Simulation summary

We ran PBEsol on orthorhombic CdMg₂ZnO₄ (space group Amm2) and found that its d_max from Zn to its first coordination shell is 2.030 angstrom.
We ran PET-OMat-S (machine-learned potential) on orthorhombic ordered Hf₀.₅Ti₀.₅Ga₂ (space group Pmmm) (remark: without LO-TO splitting) and found that its top zone-centre optical mode is 254 1/cm.
When rhombohedral Sc₂GaAlO₆ (space group R3) is calculated with SevenNet-l3i5 (machine-learned potential), the mean atomic volume is 10.5 Å3/atom.
When tetragonal ordered Cd₀.₅Hg₀.₅Se (space group P4̄m2) is calculated with Stillinger-Weber (force field), the shear modulus (VRH average) is 24.59 GPa, the aggregate Young's modulus Y (VRH) is 63.81 GPa, the second-order elastic constant C11 is 88.18 GPa, the second-order elastic constant C12 is 29.80 GPa, the second-order elastic constant C13 is 39.72 GPa and the second-order elastic constant C33 is 78.27 GPa.
When tetragonal KLaZr₂O₆ (space group I4̄2m) ((001)-plane biaxial strain: -1.2%) is calculated with SevenNet-l3i5 (machine-learned potential), the strain energy is 3.355 meV atom⁻¹ and the mean biaxial stress (tension positive) is -3.161 GPa.
We ran r²SCAN+D3(BJ) on trigonal Hf₃Zr₂S₅Te₅ (space group P3m1) ((0001)-plane biaxial strain: +1%) and found that its perpendicular strain ε⊥ along the (0001) normal is -0.581 %.
We ran PBEsol on MoReS4 (space group P-6m2) (at 1.5 GPa) and found that its density of states N(E) averaged over approximately EF ± 0.2 eV is 0.519 states/eV per atom.
We ran PBE on InVC2 (space group P3m1) (-1% uniaxial strain along [0001]) and found that its mean atomic volume is 14.0 Å3/atom.
We ran r2SCAN on rhombohedral SnBeSe₂ (space group R3̄m) and found that its volumetric mass density is 5.737 g/cm3, its average nearest-neighbor distance is 2.653 angstrom, its lattice parameter a is 3.799 angstrom, its lattice constant c is 19.85 angstrom and its average of the 6 shortest interatomic distances from the Be site is 2.544 angstrom.
We ran LAK on Ga2Al4NP5 (space group P3m1) and found that its calculated bandgap energy is 0.49 eV.
When cubic barium metatitanate is calculated with WC (remark: doubtful: it includes the strain energy of another functional's geometry), the total energy with respect to the Amm2 structure is 3.63 meV atom⁻¹.
When orthorhombic WNb₆ (space group Fmmm) (-1.2% strain applied along the [100] axis) is calculated with PBEsol, the mean atomic volume is 17.1 Å3/atom.
We ran PBE on Mg2In2O5 (space group P63/mmc) and found that its volumetric mass density is 4.937 g/cm3, its average nearest-neighbor distance is 2.041 angstrom, its lattice parameter a is 3.487 angstrom, its lattice constant c is 22.89 angstrom and its average of the 4 shortest interatomic distances from the Mg site is 2.052 angstrom.
We ran PBE on NbWCN (space group P3m1) (+1.2% biaxial strain in the (0001) plane) and found that its lattice parameter a is 2.999 angstrom, its lattice constant c is 17.13 angstrom, its volumetric mass density is 11.31 g/cm3, its average nearest-neighbor distance is 2.205 angstrom, its distance from nitrogen to the closest atom in its first coordination shell is 2.172 angstrom and its d_max from N to its first coordination shell is 2.339 angstrom.
We ran PBE on orthorhombic ZrSn₂GeO₈ (space group Cmm2) and found that its mean atomic volume is 12.0 Å3/atom.
When rhombohedral ordered CdS₀.₆Se₀.₄ (space group R3m) (ε = +1.5% along [0001], all other strain components zero) is calculated with PBE+D4, the directional harmonic mean hole mass ⟨1/mh*⟩⁻¹ is 0.264 m0, the strain energy is 1.603 meV atom⁻¹ and the uniaxial stress (tension positive) is 1.281 GPa.